Computed values

kagome iron monogermanide | r²SCAN | average Fe Bader charge 0.16 e | average Ge Bader charge -0.16 e
ordered LaCu2Sn1.5Ge0.5 [No. 115] | r²SCAN | average La Bader charge 1.52 e | average Cu Bader charge -0.39 e | average Sn Bader charge -0.34 e | average Ge Bader charge -0.48 e
Mg2Ag5In3 [C2/m] | r²SCAN | average Mg Bader charge 1.52 e | average Ag Bader charge -0.59 e | average In Bader charge -0.04 e
CaAuBi [No. 160] | r2SCAN+rVV10 | average Ca Bader charge 1.43 e | average Au Bader charge -1.02 e | average Bi Bader charge -0.41 e
La3AgAl3 [No. 12] | r²SCAN | average La Bader charge 1.11 e | average Ag Bader charge -1.41 e | average Al Bader charge -0.64 e
Cs6AgCl5 [C2/m] | r2SCAN+rVV10 | average Cs Bader charge 0.83 e | average Ag Bader charge -0.70 e | average Cl Bader charge -0.86 e
ZnMnTa2O8 [No. 5] | r2SCAN+U | average Zn Bader charge 1.45 e | average Mn Bader charge 2.06 e | average Ta Bader charge 2.98 e | average O Bader charge -1.18 e
Sr2FeReO6 [C2/m] | r2SCAN+U | average Sr Bader charge 1.64 e | average Fe Bader charge 1.57 e | average Re Bader charge 2.77 e | average O Bader charge -1.27 e
RbCdSnCl5 [No. 15] | r2SCAN+rVV10 | average Rb Bader charge 0.88 e | average Cd Bader charge 1.17 e | average Sn Bader charge 1.36 e | average Cl Bader charge -0.68 e
Ba2TiIrO6 [No. 225] | r²SCAN | average Ba Bader charge 1.58 e | average Ti Bader charge 2.27 e | average Ir Bader charge 1.77 e | average O Bader charge -1.20 e
Sr8Ga16S31 [No. 1] | r²SCAN | average Sr Bader charge 1.59 e | average Ga Bader charge 1.26 e | average S Bader charge -1.06 e
Rb2AuGaCl6 [No. 1] | r2SCAN+rVV10 | average Rb Bader charge 0.88 e | average Au Bader charge 0.28 e | average Ga Bader charge 1.64 e | average Cl Bader charge -0.61 e
NaCuNiF6 [No. 163] | r2SCAN+U | average Na Bader charge 0.92 e | average Cu Bader charge 1.75 e | average Ni Bader charge 1.50 e | average F Bader charge -0.70 e
MgPd5Te [P4/mmm] | r²SCAN | average Mg Bader charge 1.61 e | average Pd Bader charge -0.39 e | average Te Bader charge 0.33 e
titanous chloride [No. 2] | r2SCAN+U+rVV10 | average Ti Bader charge 1.92 e | average Cl Bader charge -0.64 e
HgP2 [No. 164] | r2SCAN+rVV10 | average Hg Bader charge 0.02 e | average P Bader charge -0.01 e